Computed values

[r²SCAN] C4Nd2Ru (space group Ibam, no. 72): ⟨ε_2^inter⟩ (λ = 800–2500 nm) = 18.0, average C_abs/V of a small sphere in water (λ = 700–1350 nm) = 5.82 μm² per μm³, average C_abs/V of a small sphere in water (λ = 400–700 nm) = 14.8 μm² per μm³
[r²SCAN] Cr3NNb3 (space group Fd-3m, no. 227): ⟨ε_2^inter⟩ (λ = 800–2500 nm) = 56.1, average C_abs/V of a small sphere in water (λ = 700–1350 nm) = 3.4 μm² per μm³, average C_abs/V of a small sphere in water (λ = 400–700 nm) = 9.8 μm² per μm³
[r²SCAN] MgSnTm (space group I4/mmm, no. 139): ⟨ε_2^inter⟩ (λ = 800–2500 nm) = 23.3, average C_abs/V of a small sphere in water (λ = 700–1350 nm) = 6.8 μm² per μm³, average C_abs/V of a small sphere in water (λ = 400–700 nm) = 14.1 μm² per μm³
[r²SCAN] lacunar spinel GaNb4Se8: ⟨ε_2^inter⟩ (λ = 800–2500 nm) = 5.1, average C_abs/V of a small sphere in water (λ = 700–1350 nm) = 3.3 μm² per μm³, average C_abs/V of a small sphere in water (λ = 400–700 nm) = 7.8 μm² per μm³
[r²SCAN] Ga4Ni4Y3 (space group Immm, no. 71): ⟨ε_2^inter⟩ (λ = 800–2500 nm) = 41.4, average C_abs/V of a small sphere in water (λ = 700–1350 nm) = 5.5 μm² per μm³, average C_abs/V of a small sphere in water (λ = 400–700 nm) = 19.6 μm² per μm³
[r²SCAN] BiGe2La4 (space group I-42d, no. 122): ⟨ε_2^inter⟩ (λ = 800–2500 nm) = 17.6, average C_abs/V of a small sphere in water (λ = 700–1350 nm) = 5.3 μm² per μm³, average C_abs/V of a small sphere in water (λ = 400–700 nm) = 13.3 μm² per μm³
[r²SCAN] HfW7 (space group P4/mmm): ⟨ε_2^inter⟩ (λ = 800–2500 nm) = 37.0, average C_abs/V of a small sphere in water (λ = 700–1350 nm) = 4.3 μm² per μm³, average C_abs/V of a small sphere in water (λ = 400–700 nm) = 11.5 μm² per μm³
[r²SCAN] PrRh6Ge4 (space group P-6m2): ⟨ε_2^inter⟩ (λ = 800–2500 nm) = 34.8, average C_abs/V of a small sphere in water (λ = 700–1350 nm) = 4.3 μm² per μm³, average C_abs/V of a small sphere in water (λ = 400–700 nm) = 13.6 μm² per μm³